Calculated properties

We ran r2SCAN meta-GGA on FrSb(PO4)2 [P-3] and found that its minimum phosphorus–oxygen bond distance d_min is 1.48 Å, its minimum antimony–oxygen bond distance d_min is 1.96 Å and its minimum francium–oxygen bond distance d_min is 3.19 Å.